Calculated properties

1. H_i defect in amorphous In-Ga-Zn oxide, cation ratio In:Ga:Zn = 1:1:2, charge state -1, hydroxyl group, O–Zn bonds 2.04 and 2.15 Å, O–Ga bond 2.10 Å, nearest H···O contact 1.82 Å: r²SCAN (remark: a learned potential made the glass; this method's wavenumbers just missed their lab check) harmonic O-H stretch wavenumber 3526 cm-1, O-H bond length 0.973 Å, Bader charge of H 0.59 e
2. H_i defect in amorphous In-Ga-Zn oxide, cation ratio In:Ga:Zn = 5:1:6, charge: -1, geometry: hydroxyl, O–Zn: 1.94 Å, O–In: 2.13 Å, H to next O: 1.81 Å: r²SCAN (remark: a learned potential made the glass; this method's wavenumbers just missed their lab check) harmonic O-H stretch wavenumber 3409 cm-1, O-H bond length 0.979 Å, Bader charge of H 0.61 e
3. interstitial H in amorphous In-Zn oxide (In:Zn = 1:3), charge +1, as a hydroxyl whose O is bonded to Zn at 1.99 Å, Zn at 2.01 Å, Zn at 2.02 Å, with the next O 1.72 Å from H: r²SCAN (remark: a learned potential made the glass; this method's wavenumbers just missed their lab check) harmonic O-H stretch wavenumber 3126 cm-1, O-H bond length 0.995 Å, Bader charge of H 0.62 e
4. interstitial H in amorphous In-Ga-Zn oxide (In:Ga:Zn = 3:1:1), charge -1, as a hydroxyl whose O is bonded to Ga at 1.87 Å, In at 2.31 Å, with the next O 1.61 Å from H: r²SCAN (remark: a learned potential made the glass; this method's wavenumbers just missed their lab check) harmonic O-H stretch wavenumber 2910 cm-1, O-H bond length 1.007 Å, Bader charge of H 0.63 e
5. H_i in amorphous InGaZnO$_{4}$ with a low mass density of 5.53 g/cm³, q = -1, H attached to an O that binds Zn at 1.93 Å and 1.98 Å, with the second-nearest O 2.01 Å from H: r²SCAN (remark: a learned potential made the glass; this method's wavenumbers just missed their lab check) harmonic O-H stretch wavenumber 3576 cm-1, O-H bond length 0.973 Å, Bader charge of H 0.59 e
6. amorphous gallium zinc oxide (Ga:Zn = 1:2 in atomic ratio) with interstitial hydrogen, charge -1, H bonded to an O whose neighbours are Zn at 2.00 Å, Zn at 2.06 Å, Ga at 2.12 Å, next O at 1.68 Å from the H: r²SCAN (remark: a learned potential made the glass; this method's wavenumbers just missed their lab check) harmonic O-H stretch wavenumber 3119 cm-1, O-H bond length 0.996 Å, Bader charge of H 0.62 e
7. amorphous indium gallium oxide (In:Ga = 1:5 in atomic ratio) with interstitial hydrogen, charge: -1, geometry: hydroxyl, O–Ga: 1.86 Å, O–In: 2.32 Å, H to next O: 1.79 Å: r²SCAN (remark: a learned potential made the glass; this method's wavenumbers just missed their lab check) harmonic O-H stretch wavenumber 3245 cm-1, O-H bond length 0.989 Å, Bader charge of H 0.62 e
8. H_i defect in amorphous In-Ga-Zn oxide, cation ratio In:Ga:Zn = 1:3:2, charge: +1, geometry: hydroxyl, O–Ga: 1.85 Å, O–Zn: 2.12 Å, H to next O: 2.35 Å: r²SCAN (remark: a learned potential made the glass; this method's wavenumbers just missed their lab check) harmonic O-H stretch wavenumber 3694 cm-1, O-H bond length 0.968 Å, Bader charge of H 0.60 e